DFT results

[optB88-vdW on rev-vdW-DF2 geometries] bare Mo(110) surface, ordered monolayer of the alkyne C14H26 (R-C≡CH → RCC* + ½ H2, R = dodecyl), 4.77 molecules per nm², 1 per cell (remark: not checked against measurements): reaction energy per molecule (from the uncoated surface and the gas, negative if favourable) = -4.53 eV
[optB88-vdW on rev-vdW-DF2 geometries] bare Au(111) surface, ordered monolayer of the thiol C8H18S (R-SH → RS* + ½ H2, R = octyl), 3.92 molecules per nm², 2 per cell (remark: not checked against measurements; without the metal adatoms that real thiolates bind; without the herringbone reconstruction): reaction energy per molecule (from the uncoated surface and the gas, negative if favourable) = -1.37 eV
[BEEF-vdW on rev-vdW-DF2 geometries] bare α-Al2O3(0001), ordered monolayer of the phosphonic acid C12H11O3P (R-PO(OH)2 → RPO3H* + H*, R = biphenyl-4-yl, H* on a surface anion), 5.11 molecules per nm², 2 per cell (remark: not checked against measurements; protons moved, so the layer isn't quite the equation's product; includes a rearrangement of the surface): reaction energy per molecule (from the uncoated surface and the gas, negative if favourable) = -3.10 eV
[BEEF-vdW on rev-vdW-DF2 geometries] bare Cu(111) surface, ordered monolayer of the amine C6H7N (R-NH2 → RNH2*, R = phenyl), 3.64 molecules per nm², 1 per cell (remark: not checked against measurements): reaction energy per molecule (from the uncoated surface and the gas, negative if favourable) = -0.50 eV, work function of the uncoated surface = 4.98 eV
[rev-vdW-DF2] unmodified WO3(001) in the monoclinic phase, ordered monolayer of the phosphonic acid C10H6F17O3P (R-PO(OH)2 → RPO3H* + H*, R = 1H,1H,2H,2H-perfluorodecyl, H* on a surface anion), 3.69 molecules per nm², 2 per cell (remark: not checked against measurements; protons moved, so the layer isn't quite the equation's product): reaction energy per molecule (from the uncoated surface and the gas, negative if favourable) = -2.65 eV, reaction energy per area (from the uncoated surface and the gas, negative if favourable) = -9.8 eV/nm²
[optB88-vdW on rev-vdW-DF2 geometries] bare Co(0001), ordered monolayer of the thiol C2H6S (R-SH → RS* + ½ H2, R = ethyl), 4.76 molecules per nm², 1 per cell (remark: not checked against measurements): reaction energy per molecule (from the uncoated surface and the gas, negative if favourable) = -1.79 eV
[optB88-vdW on rev-vdW-DF2 geometries] bare Ru(0001), ordered monolayer of the phosphonic acid C12H11O3P (R-PO(OH)2 → RPO3H* + ½ H2, R = biphenyl-4-yl), 3.17 molecules per nm², 1 per cell (remark: not checked against measurements): reaction energy per molecule (from the uncoated surface and the gas, negative if favourable) = -2.89 eV
[BEEF-vdW on rev-vdW-DF2 geometries] bare W(110) surface, ordered monolayer of the phosphonic acid C12H24F3O3P (R-PO(OH)2 → RPO3H* + ½ H2, R = 12,12,12-trifluorododecyl), 4.04 molecules per nm², 2 per cell (remark: not checked against measurements): reaction energy per molecule (from the uncoated surface and the gas, negative if favourable) = -3.03 eV, work function of the uncoated surface = 5.07 eV
[optB88-vdW on rev-vdW-DF2 geometries] bare monoclinic HfO2(001), ordered monolayer of the carboxylic acid C9H18O2 (R-COOH → RCOO* + H*, R = octyl, H* on a surface anion), 3.79 molecules per nm², 1 per cell (remark: not checked against measurements; includes a rearrangement of the surface): reaction energy per molecule (from the uncoated surface and the gas, negative if favourable) = -3.34 eV
[r2SCAN+rVV10 on rev-vdW-DF2 geometries] anatase-type TiO2 with a clean exposed (101) plane, ordered monolayer of the carboxylic acid C13H26O2 (R-COOH → RCOO* + H*, R = dodecyl, H* on a surface anion), 5.17 molecules per nm², 2 per cell (remark: not checked against measurements): reaction energy per molecule (from the uncoated surface and the gas, negative if favourable) = -2.24 eV
[rev-vdW-DF2] bare Pt(111) surface, ordered monolayer of the thiol C4H10S (R-SH → RS* + ½ H2, R = butyl), 5 molecules per nm², 1 per cell (remark: not checked against measurements): reaction energy per molecule (from the uncoated surface and the gas, negative if favourable) = -1.73 eV, reaction energy per area (from the uncoated surface and the gas, negative if favourable) = -8.7 eV/nm², work function of the uncoated surface = 5.99 eV
[BEEF-vdW on rev-vdW-DF2 geometries] Si(111), with one H on each top Si atom, ordered monolayer of the alkene C13H26 (Si-H* + R-CH=CH2 → Si-CH2CH2R*, R = undecyl), 5.21 molecules per nm², 2 per cell (remark: not checked against measurements): reaction energy per molecule (from the uncoated surface and the gas, negative if favourable) = -0.63 eV